Simulation summary

- single Co adatom on clean AlN(10-10): r2SCAN+rVV10 (remark: functionals disagree on its spin) adatom–N bond length (shortest) at the most stable site 1.92 angstrom, elevation above the unadsorbed surface's outermost atom at the energetically lowest site 1.59 angstrom, q_Bader at the most stable adsorption site -0.04 e, magnitude of the Hirshfeld atomic spin population N↑ − N↓ of the adatom at the minimum-energy site 2.67 μ_B
- adsorbed Ru monomer on N-modified Cu(111) (¼ ML N): r2SCAN+rVV10 (remark: the added element's arrangement is assumed) nearest N neighbor distance in the transition-state geometry of the most favorable hop 1.72 angstrom, height above the topmost atom of the clean surface at the saddle point of the lowest-barrier hop 0.85 angstrom, net atomic charge from Bader analysis at the saddle of the easiest hop 0.47 e, absolute value of the Hirshfeld-projected spin moment on the adatom, easiest-hop TS 1.15 μ_B